* the reaction CH3OH* → CH2OH* + H* on Rh(111) precovered with 1.9 acac per nm², 1.57 nm² cell, acac: acetylacetonate: RPBE//rev-vdW-DF2 (remark: the barrier may be too high, as the path starts above the reactants' lowest state) E$_{a}$ from the adsorbed reactant 0.79 eV, reverse barrier referenced to the products adsorbed separately 0.41 eV
* Mo((CH$_{3}$)$_{3}$CN)2Cl$_{2}$* → Mo((CH$_{3}$)$_{3}$CN)Cl$_{2}$* + (CH$_{3}$)$_{3}$CN* on Mo(110) with 6.8 Cl nm⁻² preadsorbed, 1.75 nm² cell: optB88-vdW//rev-vdW-DF2 (remark: the same calculation in rev-vdW-DF2 missed its lab check on clean surfaces' barriers; a ligand has nearly left the adsorbed molecule) E$_{a}$ from the adsorbed reactant 0.74 eV
* elementary step HCOOH* → CHOH* + O* on Ru(10$\bar{1}$5) precovered with 1.8 cyclopentadienyl groups per nm², 1.69 nm² cell: optB88-vdW//rev-vdW-DF2 (remark: the same calculation in rev-vdW-DF2 missed its lab check on clean surfaces' barriers) E$_{a}$ from the adsorbed reactant 0.78 eV, reverse barrier referenced to the products adsorbed separately 1.65 eV
* the reaction cyclo[C(O)CCHCHCHCH]* → cyclo[CCCHCHCHCH]* + O* on Ir(100): r2SCAN+rVV10//rev-vdW-DF2 (remark: the same calculation in rev-vdW-DF2 missed its lab check) E$_{a}$ from the adsorbed reactant 1.52 eV
* reaction SiI$_{3}$OCH(CH$_{2}$N(CH$_{3}$)$_{2}$)(CH$_{3}$)* → SiI$_{2}$OCH(CH$_{2}$N(CH$_{3}$)$_{2}$)(CH$_{3}$)* + I* on Ni/Si-terminated NiSi(010) (axes b < a < c): optB88-vdW//rev-vdW-DF2 (remark: the same calculation in rev-vdW-DF2 missed its lab check; the surface itself rearranges; it probably has a faster way to split) E$_{a}$ from the adsorbed reactant 0.14 eV
* reaction Ru(EtCp)2* → Ru(cyclo[C(CH2CH2)CHCHCHCH])(EtCp)* + H* on Al/Ru-terminated RuAl(110): optB88-vdW//rev-vdW-DF2 (remark: the same calculation in rev-vdW-DF2 missed its lab check) E$_{a}$ from the adsorbed reactant 0.80 eV, E$_{a}$,app (from the gas-phase reactant) -0.55 eV